Simulation summary

Within harmonic transition-state theory on optB88-vdW//rev-vdW-DF2, the reaction AlI3* → AlI2* + I* on Al/Ir-terminated IrAl(110) precovered with 2.9 PF3 per nm² (1.02 nm² cell) (remark: the same calculation in rev-vdW-DF2 missed its lab check on clean surfaces' barriers; the saddle has no imaginary mode on a rigid slab; the layer rearranges into a higher form than its reference, and a lower one may exist; may be too fast, as any rise to the separated fragments isn't counted) is found to have a common logarithm of the reaction probability per surface collision from the gas phase at 300 °C, layer blocking not included of 0.0.
Within HSE06, a Ti atom occupying a Hf lattice site in polar orthorhombic HfO2 in No. 29 (charge -1, spin 1/2, about C1 symmetry, nucleus: O with 2 Hf at 2.01 to 2.10 Å and 1 Ti at 2.11 Å, 2.11 Å from the atom with the most spin) (remark: the electron may be partly the host's own) is found to have an a_iso(¹⁷O) of 3.07 MHz, an axial component of the ¹⁷O hyperfine tensor, (A∥ − A_iso)/2 of -1.46 MHz, a ¹⁷O NQCC of 1.80 MHz, a nuclear quadrupole coupling asymmetry η of 0.65, a ∫(ρ↑ − ρ↓) dV over the atom's Voronoi cell of 0.011 electrons and a p contribution to the site's PAW-sphere spin magnetisation of -0.002 electrons.
a substrate-free Hf0.5Zr0.5O2 film with a thickness of 6 cation layers, cut parallel to the (001) plane of the polar Pca21 crystal (polar along c, Hf and Zr alternating plane by plane, 1×2 supercell, 2 OH⁻ added to the positive end and 2 H⁺ added to the negative end of the polarization, 2 Dy replacing Hf and 1 missing O per 53 Å² cell, dopants placed in the outermost cation layer at the positive end) was studied in one-shot HSE06 on r2SCAN+rVV10 orbitals and geometries (remark: the same calculation in r2SCAN+rVV10 missed its lab check; includes a lasting rearrangement of the host; includes the doped film's leaving its phase with the dopants in the middle; includes a move of the O vacancy to the surface with the dopants in the middle), where its energy change on moving Dy from the film's middle to the site, negative if favorable equals 0.334 eV per Dy.
oxygen interstitial close to the amorphous Al2O3/amorphous In3GaZn2O8 interface (located 2.6 Å inside the amorphous In3GaZn2O8 layer from interface 2, coordinated by 1 O + 1 Zn at charge +1 and by 1 Ga + 1 In + 1 Zn at charge -2) was studied in HSE06 (remark: one site in one model; its depth differs with its charge), where its total spin moment in charge state -1 equals 1 μ_B, its shortest bond distance from the O atom, to a neighbouring Ga, charge state -1 equals 1.858 Å, its intrinsic atomic orbital (IAO) partial charge of O in charge state -1 equals -0.94 e and its Hirshfeld spin on the main spin-bearing atom, O, q = -1 equals 0.68 μ_B.
Re in No. 194 was studied in PBEsol + non-self-consistent spin-orbit coupling on rescaled r2SCAN geometries, where its bulk DOS at the Fermi level equals 0.667 states/(eV atom).
A missing In atom next to a Mg atom occupying a Zn lattice site in InGaZnO4 in No. 10 (ordered cation arrangement, at the In site with 6 O nearest neighbours, mean distance 2.19 Å, net magnetization 2 μB in charge state -1 and 1 μB in charge state -2) was studied in DD-r2SCAN (remark: the same atoms are lower as another defect; such values missed their lab check), where its emission FWHM at 0 K for electron capture in charge state -1 equals 0.52 eV and its emission bandwidth at 0 K for hole capture by a center of charge -2 equals 0.48 eV.
An N atom (bonded to N, and to N of the surface) of intact adsorbed N2O on clean AlN(10-10) slab (adsorbed at an areal density of 1.08/nm²) was studied in r2SCAN ΔSCF on r2SCAN+rVV10 geometries (remark: not checked against measurements), where its N 1s core-level shift (CLS) from N bonded to N in the free N2O molecule equals -3.61 eV, its initial-state term of ΔE_B(N 1s) relative to N bonded to N in gaseous N2O equals -0.67 eV and its final-state term of the N 1s CLS (ref. N bound to N in gas-phase N2O) equals -2.94 eV.
Within G0W0@ωB97X-D3(BJ)//ωB97X-D3(BJ), gaseous TeCl(NHMe) (name: chloro(methylamido)tellurium) is found to have an electron binding energy of occupied level 1, numbered downward from the highest with degenerate levels taken together of 8.3 eV.
An O atom (of a hydroxyl; neighbours Zn at 2.01 Å (which has 4 O), Zn at 2.04 Å (4 O), Zn at 2.05 Å (4 O); H at 0.969 Å; 0.97 Å from the defect) at interstitial H (charge +1; as a hydroxyl; nearest metals Zn at 2.4 Å, Zn at 2.5 Å, Zn at 2.6 Å, Zn at 3.2 Å and Zn at 3.2 Å) in amorphous Ga-Zn-O with Ga:Zn = 1:2 (smeared by 1 eV, energy axis anchored to the peak position measured for ZnO) was studied in r2SCAN with half a core hole (remark: such values missed their lab check; a learned potential made the glass), where its oxygen K-edge XAS onset (0.25 Mb cross-section threshold) equals 534.20 eV, its center of gravity of the O K-edge absorption from 528 to 548 eV equals 540.32 eV, its energy position of peak 1 of 3 in the O K-edge X-ray absorption near-edge structure equals 537.1 eV, its photon energy of O K-edge absorption peak 2 of 3 equals 540.7 eV and its O K-edge absorption peak energy (3rd of 3 peaks) equals 543.9 eV.
2H-phase MoTe2 (P63/mmc) with 2% Nb-for-Mo substitution (dopant concentration 2.6×10²⁰ cm⁻³) (layered bulk crystal, periodic neutral dopants, pristine r2SCAN+rVV10 cell, no SOC) was studied in r2SCAN on r2SCAN+rVV10 geometries (remark: not checked against measurements), where its E_c(K) − E_CBM in the undoped host equals 0.138 eV, its change on doping in the energy of the conduction valley at K relative to the band edge equals 0.005 eV, its energy of the K valence-band valley below the valence-band maximum in the undoped host equals 0.071 eV and its doping-induced change in the energy separation between the valence band maximum and the valence valley at K equals -0.015 eV.
HBr adsorbed on GaAs(100)-(2×2), ending in As-S pairs (coverage 0.78 per nm², intact) was studied in r2SCAN+rVV10, where its surface deformation energy equals 0.03 eV, its adsorbate strain energy (distortion/interaction analysis) equals 0.04 eV, its E_int between the deformed adsorbate and surface equals -0.48 eV, its dispersion component of the adsorption energy from the nonlocal correlation functional equals -0.16 eV, its change in zero-point energy upon adsorption equals 0.03 eV and its highest harmonic wavenumber of the adsorbate equals 1959 cm-1.
Within PBE0-D3(BJ)//ωB97X-D3(BJ), gaseous IrCp(vtms)(CO) (name: carbonyl(cyclopentadienyl)(vinyltrimethylsilane)iridium) (remark: not checked against measurements; the ion is at best metastable; a dipole-bound anion wouldn't show in this basis) is found to have an EA (adiabatic) of 0.05 eV.